Computed values

crystal & space group & case & method & remark & result \\
\hline
SnMoS4 & Cm & +4.5% biaxial strain parallel to (100), zero out-of-plane strain & r2SCAN+rVV10 & - & DOS within ~0.2 eV of E_F 0.283 states/eV per atom; strain energy E_s 38.29 meV/atom; mean in-plane stress (negative in compression) 5.689 GPa \\
TiPd2Cu & I4/mmm & on the lattice of HfPd2Cu & rev-vdW-DF2 & - & DOS within ~0.2 eV of E_F 0.540 states/eV per atom; average v_F 3.743 10⁵ m/s \\
TiMoCN & R-3m & - & N12 & - & DOS within ~0.2 eV of E_F 0.526 states/eV per atom \\
Sc4IrAu & P4/mmm & - & HSE06 & - & DOS within ~0.2 eV of E_F 0.547 states/eV per atom; spin polarisation in the vicinity of the Fermi level 53.85 %; arithmetic mean of the Voigt and Reuss shear moduli 39.36 GPa; E_Hill 102.6 GPa; elastic stiffness c11 166.1 GPa; elastic stiffness c12 38.29 GPa \\
YNiSi & P4/nmm & - & r²SCAN & - & DOS within ~0.2 eV of E_F 0.811 states/eV per atom \\
ZnIr2Ga & Fm-3m & constrained to the ZnCo2Ga lattice & AM05 & - & DOS within ~0.2 eV of E_F 0.186 states/eV per atom; average v_F 11.70 10⁵ m/s \\
ScZrN & P-6m2 & +1.5% biaxial strain parallel to (11-20), zero out-of-plane strain & r2SCAN+SOC & - & DOS within ~0.2 eV of E_F 0.342 states/eV per atom; strain energy E_s 6.437 meV/atom; mean in-plane stress (negative in compression) 4.199 GPa \\
D019 MoIr3 & - & - & HSE06 & doubtful & DOS within ~0.2 eV of E_F 0.429 states/eV per atom \\
CaAg3Si2 & P6/mmm & on the lattice of CaAg3Ga2 & HSE06 & - & DOS within ~0.2 eV of E_F 0.358 states/eV per atom \\
ScRhPd2 & P4/mmm & - & PBEsol+SOC & - & DOS within ~0.2 eV of E_F 1.050 states/eV per atom \\
MoPAs & Cmc21 & under biaxial strain of -2.25% in the (001) plane & PBEsol & - & DOS within ~0.2 eV of E_F 0.159 states/eV per atom; strain energy E_s 17.33 meV/atom; mean in-plane stress (negative in compression) -8.207 GPa \\
WVS3Se & P3m1 & - & PBEsol & - & DOS within ~0.2 eV of E_F 0.339 states/eV per atom; spin polarisation in the vicinity of the Fermi level -45.62 %; largest atomic spin magnetic moment 0.897 Bohr magnetons \\
YZrCu2 & Fm-3m & - & PBEsol & - & DOS within ~0.2 eV of E_F 1.207 states/eV per atom; average v_F 2.708 10⁵ m/s; spin polarisation in the vicinity of the Fermi level 19.00 %; arithmetic mean of the Voigt and Reuss shear moduli 29.22 GPa; E_Hill 79.83 GPa; elastic stiffness c11 128.2 GPa \\
NaNiTiS4 & Cm & under an applied pressure of 2.5 GPa & HSE06 & - & DOS within ~0.2 eV of E_F 0.365 states/eV per atom \\
TiV3C2P2 & P3m1 & - & vdW-DF-cx & - & DOS within ~0.2 eV of E_F 0.364 states/eV per atom \\
Ti2S2SeTe & P3m1 & - & LDA & - & DOS within ~0.2 eV of E_F 0.392 states/eV per atom \\